Crystal  Case  Theory  Mean atomic volume [Å^3/atom]
antiperovskite InNTi₃  +4.5% uniaxial strain along [001]  SG4  14.5